r2SCAN meta-GGA gives Zr2Ti2GaC3 (space group P63/mmc) a wavelength of the reflectance dip of 400 nm and a reflectivity at the bottom of the spectral dip of 40 %. r2SCAN meta-GGA gives La₃ZnAl₂ (space group P4/mmm) a wavelength of the reflectance dip of 620 nm and a reflectivity at the bottom of the spectral dip of 56 %.